Computed values

methylated a-SiO₂ (SiOCH model) with 2.8 Si-CH₃ and 1.4 OH per nm², MoF6 adsorbed, 1.45 nm² cell by HSE06-D3(BJ)//r²SCAN+rVV10 (remark: not checked against measurements; one patch of a glass that a learned potential made; the slab may have a lower form) -> adsorption energy for molecular (undissociated) adsorption, negative if favourable -0.56 eV